{"formula": "ordered CaS0.5Se0.5", "sg": "No. 122", "xc": "r2SCAN", "shear modulus (Hill average) [GPa]": 6.68, "Young's modulus (Hill average) [GPa]": 18.94, "elastic constant C11 [GPa]": 42.48, "elastic constant C12 [GPa]": 36.51, "elastic constant C13 [GPa]": 36.50}
{"formula": "Ba2SrZr2TiO9", "sg": "P-3m1", "xc": "G0W0+BSE", "binding energy of the lowest direct exciton [eV]": 0.775, "energy of the lowest bright exciton [eV]": 4.003, "refractive index at 589 nm with excitons": 2.224}
{"formula": "Pd-Sn compound Pd7Sn3", "sg": "No. 12", "case": "(001)-plane biaxial strain: +2%", "xc": "HSE06", "computed band gap [eV]": 0.00}
{"formula": "tetragonal perovskite SrSnO3", "case": "pressurized to 3 GPa", "measured": "SrSnO3 (orthorhombic, Pnma) at ambient pressure: density = 6.56 g/cm³ (powder, X-ray density)", "xc": "HSE06", "lattice constant a [Å]": 5.637, "lattice constant c [Å]": 8.177, "density [g/cm³]": 6.502, "mean distance to the nearest neighbour [Å]": 2.147, "shortest distance from Sr to its first shell of neighbours [Å]": 2.578, "longest distance from Sr to its first shell of neighbours [Å]": 2.818}